formula; symmetry; method; result
Ti₂Nb₆Pt; C2/m; r²SCAN; resistivity times mean free path along worst axis 12.8 ×10⁻¹⁶ Ω m²
Tl₃AlCr₂Se₆; C2/m; r²SCAN; states at the Fermi level 0.044 per eV per atom
LaMg₃Bi₃; P6₃/m; r2SCAN+rVV10; "field gradient Vzz (La) -9.05 ×10²¹ V/m²; field gradient's asymmetry (La) 0.00; quadrupole coupling size (La) 45.1 MHz; highest NQR line (La) 9.66 MHz; field gradient Vzz (Mg) 1.03 ×10²¹ V/m²; field gradient's asymmetry (Mg) 0.56"
Cs₂VI₂Cl₄; Immm; r2SCAN+U+rVV10 shifted to the HSE06 gap; "refractive index at 589 nm (along a) 1.74; refractive index at 589 nm (along b) 1.82; refractive index at 589 nm (along c) 1.58"
BaCuAmSe₃; Cmcm; r2SCAN+rVV10; net moment 1.0 μB per atom
CuAsSe; Pnma; r²SCAN; resistivity times mean free path along worst axis 361 ×10⁻¹⁶ Ω m²
AcZnGeI; R-3m; r2SCAN+rVV10; "energy above hull 69 meV/atom; cohesive energy 3.71 eV/atom; density 6.58 g/cm³; formation energy with spin-orbit coupling -0.944 eV/atom"
CaZn₂TeO₆; R3; HSE06; calculated band gap 3.9 eV
Mn₄CuAlC₂; P-6m2; r²SCAN; "mean Bader charge (Mn) 0.69 e; mean Bader charge (Cu) -0.37 e; mean Bader charge (Al) 0.32 e; mean Bader charge (C) -1.35 e"
Cs₂TaClF₆; C2/m; r²SCAN; "hole mass (at 3° from a) 27 m_e; hole mass (along b) 30 m_e"
Ra₂NiCoS₄; P4mm; r²SCAN; "plasma frequency 0.74 eV; rms Fermi velocity 1.71 ×10⁵ m/s; resistivity times mean free path 186 ×10⁻¹⁶ Ω m²; lowest plasma frequency 0.46 eV; highest plasma frequency 0.84 eV; resistivity times mean free path along best axis 162 ×10⁻¹⁶ Ω m²"
Ba₃Pt₂; R-3c; r²SCAN; "field gradient Vzz (Ba) 7.16 ×10²¹ V/m²; field gradient's asymmetry (Ba) 0.73; quadrupole coupling size (Ba) 40.9 MHz; highest NQR line (Ba) 22.2 MHz"
NaHgSb; P6₃mc; r2SCAN+rVV10; "absorption of a small sphere in water (400 to 700 nm) 11 μm²/μm³; absorption of a small sphere in water (700 to 1350 nm) 2.6 μm²/μm³"
barium gallate (BaGa₂O₄); Cc; r2SCAN shifted to the HSE06 gap; "onset of direct absorption at 1 per μm 4.76 eV; calculated onset above band gap 0.07 eV; onset of direct absorption at 10 per μm 5.56 eV; direct absorption at 589 nm 0.00 per μm; efficiency of an ideal solar cell 0.5 μm thick by direct absorption 0.0 %"
Ba₃Pt₄Ge₄; Immm; r²SCAN; "unscreened plasma energy of free electrons 3.24 eV; least unscreened plasma energy over polarisations 2.28 eV; lowest plasmon 12.26 eV; plasmonic quality −ε1/ε2 at 633 nm 0.37; sunlight absorbed by an opaque piece 46 %; daylight through a 10 nm film 41 %"
KNaZnH4; P21/m; r²SCAN; volume 14 Å³ per atom